{"compound": "(0001) facet of hexagonal La₂O₃ bearing 10.0 hydroxyl (OH) groups per square nanometer", "system": "reaction MoCl5 → MoCl4* + Cl* at a full inhibitor layer of aniline (bound by aniline + OH* → C6H6N* + H2O; 3.3 per nm²), in-plane cell area 1.20 nm²", "method": "r2SCAN+rVV10", "remark": "an unconfirmed saddle; other bonds change too; the inhibitors move aside, over an unknown barrier; the slab has a lower form; the surface has many forms, and lower ones may exist", "d(Mo–O) of the reacting pair at the TS [Å]": 2.90, "d(Cl–La) of the reacting pair at the TS [Å]": 3.66, "d(Mo–Cl) of the reacting pair at the TS [Å]": 2.39}
{"compound": "amorphous WO₃ with 4.1 OH/nm² (model of the native oxide on W)", "system": "reaction MoCl5 → MoCl4* + Cl* at a full inhibitor layer of ethanol (bound by EtOH + OH* → C2H5O* + H2O; 3.4 per nm²), less one molecule per cell,, in-plane cell area 1.46 nm²", "method": "r2SCAN+rVV10", "remark": "one patch of a glass that a learned potential made", "d(Mo–O) of the reacting pair at the TS [Å]": 1.80, "d(Cl–W) of the reacting pair at the TS [Å]": 2.38, "d(Mo–Cl) of the reacting pair at the TS [Å]": 3.29, "d(O–W) of the reacting pair at the TS [Å]": 1.99}